Calculated properties

a 5-layer stack of WS2 in AbA BcB AbA BcB CbC stacking, sites lettered from the bottom, anions in capitals by rev-vdW-DF2 (remark: not checked against measurements) → mean on-site electrostatic potential of layer 2 with respect to that of layer 1 (layers labeled from the bottom) -51.4 mV, mean on-site electrostatic potential of layer 3 with respect to that of layer 2 (layers labeled from the bottom) 60.0 mV, mean on-site electrostatic potential of layer 4 with respect to that of layer 3 (layers labeled from the bottom) -60.9 mV, mean on-site electrostatic potential of layer 5 with respect to that of layer 4 (layers labeled from the bottom) -8.9 mV
5-layer stack of BN in Ab Ca Bc Ca Ac stacking, anion positions in capital letters, lowest atomic plane first by optB86b-vdW (remark: not checked against measurements) → mean on-site electrostatic potential of layer 2 with respect to that of layer 1 (layers labeled from the bottom) -118.0 mV, mean on-site electrostatic potential of layer 3 with respect to that of layer 2 (layers labeled from the bottom) -139.5 mV, mean on-site electrostatic potential of layer 4 with respect to that of layer 3 (layers labeled from the bottom) 137.4 mV, mean on-site electrostatic potential of layer 5 with respect to that of layer 4 (layers labeled from the bottom) -19.1 mV
few-layer WSe2 (N = 5, stacking order AbA BcB AbA BcB AbA), anion positions in capital letters, lowest atomic plane first by rev-vdW-DF2 with spin-orbit coupling (remark: not checked against measurements) → mean on-site electrostatic potential of layer 2 with respect to that of layer 1 (layers labeled from the bottom) -40.2 mV, mean on-site electrostatic potential of layer 3 with respect to that of layer 2 (layers labeled from the bottom) 49.2 mV, mean on-site electrostatic potential of layer 4 with respect to that of layer 3 (layers labeled from the bottom) -49.2 mV, mean on-site electrostatic potential of layer 5 with respect to that of layer 4 (layers labeled from the bottom) 40.2 mV
5-layer stack of MoS2 in AbA CaC AcA BaB AbA stacking, anion positions in capital letters, lowest atomic plane first by optB86b-vdW (remark: not checked against measurements) → mean on-site electrostatic potential of layer 2 with respect to that of layer 1 (layers labeled from the bottom) 65.0 mV, mean on-site electrostatic potential of layer 3 with respect to that of layer 2 (layers labeled from the bottom) 1.3 mV, mean on-site electrostatic potential of layer 4 with respect to that of layer 3 (layers labeled from the bottom) 57.8 mV, mean on-site electrostatic potential of layer 5 with respect to that of layer 4 (layers labeled from the bottom) -7.8 mV